[band alignment in G0W0 (on r2SCAN's bands)] PtBr₂F₂(100) surface [C2/c]: E_vac − E_VBM at the G0W0 level = 8.48 eV, EA (G0W0, most stable surface) = 5.36 eV
[band alignment in G0W0 (on r2SCAN's bands)] Pb₄ZrTiO₁₂(100) surface [Cmmm]: E_vac − E_VBM at the G0W0 level = 8.44 eV, EA (G0W0, most stable surface) = 6.29 eV
[band alignment in G0W0 (on r2SCAN's bands)] WMoO6 [P21], (102) surface: E_vac − E_VBM at the G0W0 level = 9.77 eV, EA (G0W0, most stable surface) = 6.48 eV
[band alignment in G0W0 (on r2SCAN's bands)] Cs₄AuI₃(110) surface [P4/mmm], against: Si: E_vac − E_VBM at the G0W0 level = 6.14 eV, depth of the G0W0 quasiparticle conduction band edge below the vacuum level = 1.35 eV, electron barrier height Φ_e from silicon at the most stable surface calculated with G0W0 = 3.27 eV, hole barrier height from Si (G0W0, most stable facet) = 0.21 eV, minimum band offset relative to Si (G0W0) = 0.21 eV
[G0W0@r2SCAN, with the vacuum from r2SCAN] Li₄Zn₂GaSbSe₂S₆(111) surface [C2] (remark: from the mean of two faces 0.8 eV apart; about 0.8 eV more on a face of like energy): E_vac − E_VBM at the G0W0 level = 6.90 eV, depth of the G0W0 quasiparticle conduction band edge below the vacuum level = 4.11 eV
[G0W0@r2SCAN, with the vacuum from r2SCAN] KNaTlAlF6 [F-43m], (110) surface (remark: about 1.5 eV less on a face of like energy): E_vac − E_VBM at the G0W0 level = 8.84 eV, depth of the G0W0 quasiparticle conduction band edge below the vacuum level = -0.11 eV
[band alignment in G0W0 (on r2SCAN's bands)] BaSr2As2S6 [Cc], (010) surface, against: CdTe: E_vac − E_VBM at the G0W0 level = 6.27 eV, depth of the G0W0 quasiparticle conduction band edge below the vacuum level = 2.85 eV, G0W0 conduction band offset relative to CdTe for the most stable surface = 1.64 eV, VBO for holes coming from CdTe (G₀W₀, most stable face) = -0.01 eV, minimum carrier injection barrier from CdTe in G0W0 = -0.01 eV
[band alignment in G0W0 (on r2SCAN's bands)] Ga₂AlS₄(0001) surface [P3̄m1]: E_vac − E_VBM at the G0W0 level = 8.62 eV, EA (G0W0, most stable surface) = 5.57 eV
[band alignment in G0W0 (on r2SCAN's bands)] In2Ga2V2O11 [P321], (0001) surface: E_vac − E_VBM at the G0W0 level = 10.41 eV, EA (G0W0, most stable surface) = 5.31 eV
[band alignment in G0W0 (on r2SCAN's bands)] InNbF₈(001) surface [P1] (remark: from the mean of two unlike faces): E_vac − E_VBM at the G0W0 level = 11.92 eV, depth of the G0W0 quasiparticle conduction band edge below the vacuum level = 3.35 eV
[band alignment in G0W0 (on r2SCAN's bands)] InBrF₂(0001) surface [P3₂21] (remark: a learned potential puts a cut that couldn't be used 0.06 J/m² lower): E_vac − E_VBM at the G0W0 level = 10.47 eV, EA (G0W0, most stable surface) = 6.32 eV
[G0W0@r2SCAN, with the vacuum from r2SCAN] Sr₄Sm₄Ga₃AlO₁₆(001) surface [C2], against: CdTe (remark: 4f levels left out): E_vac − E_VBM at the G0W0 level = 5.82 eV, depth of the G0W0 quasiparticle conduction band edge below the vacuum level = -0.43 eV
[G0W0@r2SCAN, with the vacuum from r2SCAN] corundum-type Mg₄Ta₂O₉(101̄2) surface: E_vac − E_VBM at the G0W0 level = 8.90 eV, depth of the G0W0 quasiparticle conduction band edge below the vacuum level = 1.95 eV
[band alignment in G0W0 (on r2SCAN's bands)] α-Ge₃N₄(0001) surface (remark: about 0.3 eV less on a face of like energy): E_vac − E_VBM at the G0W0 level = 8.02 eV, EA (G0W0, most stable surface) = 3.87 eV
[band alignment in G0W0 (on r2SCAN's bands)] CdCl₂(0001) surface [P3̄m1]: E_vac − E_VBM at the G0W0 level = 9.81 eV, EA (G0W0, most stable surface) = 3.83 eV
[band alignment in G0W0 (on r2SCAN's bands)] LiMgGaO₃(010) surface [Cmc2₁]: E_vac − E_VBM at the G0W0 level = 7.76 eV, EA (G0W0, most stable surface) = 2.01 eV